First-principles data

Pd2AuBi4 (R-3m) / mBEEF (remark: doubtful: it includes the strain energy of another functional's geometry) / formation enthalpy: -0.28 eV/atom
SrPdBr6 (R-3) / MS0 / formation enthalpy: -1.07 eV/atom
TaNi6Si (P4/mmm) / PET-OMat-S (machine-learned potential) / formation enthalpy: -0.38 eV/atom
Cu3GaTe4 (I-42m) / hybrid DFT (HSE06) / formation enthalpy: -0.23 eV/atom
CuBC4N4 (copper(I) tetracyanoborate) (P-43m) / DFT-LDA (remark: doubtful: it includes the strain energy of another functional's geometry) / formation enthalpy: 0.23 eV/atom
Cu2Te (dicopper telluride) (P21/c) / DFT-LDA / formation enthalpy: 0.03 eV/atom; vs lab value: Cu2Te (phase not stated): formation enthalpy = -10 kcal/mol (298 K)
La2C2P4ClF (Pm) / DFT (PBEsol) / formation enthalpy: -0.76 eV/atom
In6GaSb7 (R3) / DFT (r2SCAN) / formation enthalpy: -0.24 eV/atom
Y3PdNiCuAl3 (P-6) / AM05 (remark: doubtful: it includes the strain energy of another functional's geometry) / formation enthalpy: -0.64 eV/atom
ZrRu5Si4 (P4/mmm) / DFT (r2SCAN) / formation enthalpy: -0.63 eV/atom
WMo2S2Se4 (Cm) / r2SCAN+D3(BJ) / formation enthalpy: -0.81 eV/atom
Cs3H2F (Cmmm) / rSCAN (remark: doubtful: it includes the strain energy of another functional's geometry) / formation enthalpy: -1.08 eV/atom
RuGe (Pnma) / hybrid DFT (HSE06) (remark: doubtful: it includes the strain energy of another functional's geometry) / formation enthalpy: -0.36 eV/atom
Hf2WC2N (Imm2) / hybrid DFT (HSE06) / formation enthalpy: -0.86 eV/atom
CSe2 (carbon diselenide) (P42/mnm) / DFT (r2SCAN) (remark: doubtful: it includes the strain energy of another functional's geometry) / formation enthalpy: 0.64 eV/atom
Ti15In6Bi2As (Fmmm) / rev-vdW-DF2 (remark: doubtful: it includes the strain energy of another functional's geometry) / formation enthalpy: -0.18 eV/atom